DFT results

Within r²SCAN + SOC, C$_{12}$H$_{14}$Cl$_{2}$N$_{2}$Pd (space group No. 2) is found to have a spin splitting of the valence band of 0.00 meV, a valence-band linear Rashba/Dresselhaus spin-splitting coefficient of 0.00 eV Å, a conduction-band spin splitting Δ$_{c}$ of 0.00 meV and a spin-splitting coefficient α for conduction electrons of 0.00 eV Å. CoGeO$_{3}$ (cobalt metagermanate) (space group No. 15) was studied in r²SCAN+U, where its E$_{f}$ equals -1.7 eV/atom. Within r²SCAN, Pd$_{4}$BiAs (space group No. 11) is found to have an electric field gradient V$_{zz}$ at Bi of -15.2 ×10²¹ V/m², a Bi quadrupolar asymmetry parameter η$_{Q}$ of 0.42, a Bi NQCC (absolute value) of 155 MHz, a highest Bi NQR frequency of 25.4 MHz, an electric field gradient V$_{zz}$ at As of 9.12 ×10²¹ V/m² and an As quadrupolar asymmetry parameter η$_{Q}$ of 0.88. Within r²SCAN, AcOCl (actinium oxychloride) (space group No. 129) is found to have a bulk modulus K of 71 GPa. Within r²SCAN, La12Co6Sn (space group Im-3) is found to have a 5d-projected local density of states at the Fermi level per eV per lanthanum atom of 0.54, a 4f-projected local density of states at the Fermi level per eV per lanthanum atom of 0.052, a 3d-projected local density of states at the Fermi level per eV per cobalt atom of 0.49, a 5s-projected local density of states at the Fermi level per eV per tin atom of 0.013 and a 5p-projected local density of states at the Fermi level per eV per tin atom of 0.18. Within r²SCAN, Ba$_{4}$ScNb$_{3}$O$_{12}$ (space group No. 229) is found to have an on-site magnetic moment m_Nb of 0.09 Bohr magnetons. Within r²SCAN, M'-LuTaO4 (space group P2/c) is found to have an energy separation ΔE to the next valence band of 0.00 eV. C$_{12}$H$_{13}$N$_{3}$O$_{2}$S (space group No. 2) was studied in r²SCAN + SOC, where its spin splitting of the valence band equals 0.00 meV, its valence-band linear Rashba/Dresselhaus spin-splitting coefficient equals 0.00 eV Å, its conduction-band spin splitting Δ$_{c}$ equals 0.00 meV and its spin-splitting coefficient α for conduction electrons equals 0.00 eV Å. MnVCl$_{6}$ (space group No. 1) was studied in r²SCAN+U+rVV10, where its hole mass m$_{h}$ along the layers equals 7.0 m0, its density of states effective mass of holes equals 6.0 m0, its valence band effective density of states N$_{v}$ at 300 K equals 3.7e+20 cm^-3, its valence-band separation E$_{v1}$ − E$_{v2}$ within the VBM spin channel equals 0.09 eV and its energy separation between the spin-up and spin-down valence-band maxima equals 1.04 eV. Within r²SCAN+rVV10, TlLa$_{2}$CuSe$_{4}$ (space group No. 63) is found to have an electric field gradient V$_{zz}$ at Tl of 5.88 ×10²¹ V/m², a Tl quadrupolar asymmetry parameter η$_{Q}$ of 0.25, an electric field gradient V$_{zz}$ at La of 0.93 ×10²¹ V/m², a La quadrupolar asymmetry parameter η$_{Q}$ of 0.26, a La NQCC (absolute value) of 4.62 MHz and a highest La NQR frequency of 0.982 MHz. Within r²SCAN + SOC, Li4Be3(PO4)3Br (space group P-43n) is found to have a spin splitting of the valence band of 0.00 meV and a conduction-band spin splitting Δ$_{c}$ of 0.00 meV. Within r²SCAN+rVV10 shifted to the HSE06 gap, Y2H2IBr3 (space group P3m1) is found to have a direct absorption onset at α = 1 μm⁻¹ of 4.23 eV, a theoretical absorption threshold measured from the band-gap energy of 0.16 eV, a direct absorption onset at α = 10 μm⁻¹ of 4.38 eV, a direct absorption coefficient at 589 nm of 0.00 per μm and an ideal solar cell efficiency for a 0.5 μm thick absorber with direct absorption only of 0.0 %. Ba$_{5}$Zn (space group No. 12) was studied in r²SCAN, where its elastic stiffness constant C$_{46}$ equals -2.0 GPa. K$_{3}$LiAuO$_{4}$ (space group No. 15) was studied in r²SCAN, where its average QTAIM charge of K equals 0.83 e, its average QTAIM charge of Li equals 0.88 e, its average QTAIM charge of Au equals 1.07 e and its average QTAIM charge of O equals -1.11 e. Within r²SCAN, CaSeO3 (space group Pnma) is found to have a per-atom electron population of the occupied Se(4p) states of 2.1, an occupied Se 4p band centre relative to the VBM of -4.88 eV, a per-atom electron population of the occupied O(2p) states of 5.0 and an occupied O 2p band centre relative to the VBM of -2.67 eV. La$_{2}$RuIr$_{3}$As$_{4}$ (space group No. 115) was studied in r²SCAN, where its average QTAIM charge of La equals 1.60 e, its average QTAIM charge of Ru equals -0.22 e, its average QTAIM charge of Ir equals -0.81 e and its average QTAIM charge of As equals -0.14 e.